Calculated properties

Calculations on cubic U4RhGa12 in Im-3m with r²SCAN yield a total magnetic moment per atom of 0.0 μB/atom.
With r²SCAN, we obtain for hexagonal EuCdSn in P6_3mc an average imaginary part of the interband relative permittivity (800–2500 nm) of 13.
With r2SCAN+U, we obtain for U(PO4)Cl in Cmcm an electron effective mass along a of 3.0 m₀ and an electron effective mass along c of 16 m₀.
With r²SCAN, we obtain for Y3RhPt2In2Sn in Amm2 a Sn-5p N(E_F) per eV per Sn atom of 0.46.
Calculations on monoclinic potassium tetrachloroaurate in P2_1/c with r2SCAN+rVV10 yield a K/G of 2.46, a longitudinal elastic wave velocity (v_l) of 2.53 km/s, a transverse wave speed c_T of 1.30 km/s, a v_m of 1.45 km/s, a Debye temperature T_D of 144 K and a minimum phonon thermal conductivity of 0.32 W/m·K.
With r²SCAN, we obtain for tetragonal Fe4Rh in I4/mmm an imaginary part of the dielectric constant due to interband transitions at 3 eV of 19 and an imaginary part of the dielectric constant due to interband transitions at 5 eV of 6.4.
Calculations on ScCuGe in P63mc with r²SCAN yield an occupation n_4p per Ge atom of 3.5 and a DOS-weighted average of E − E_F over occupied Ge 4p states of -3.29 eV.
Calculations on monoclinic FeSnWO6 in C2/c with r2SCAN+U yield an elastic constant C44 of 114 GPa, an elastic constant C55 of 124 GPa, an elastic constant C66 of 93.7 GPa, an elastic constant C15 of -4.3 GPa, an elastic constant C25 of -11.8 GPa and an elastic constant C35 of 3.1 GPa.